First-principles data

1. Ga4Te3Se (Pm), +3% shear strain between [100] and [010]: r2SCAN+D3(BJ) energy relative to the unstrained cell 2.597 meV/atom, shear stress 0.955 GPa
2. TaLaCa₂O₆ (R3̄, no. 148), biaxially strained by +1.6% in the (0001) plane: DFT (PBEsol) energy relative to the unstrained cell 6.686 meV/atom, mean in-plane stress, positive in tension 4.608 GPa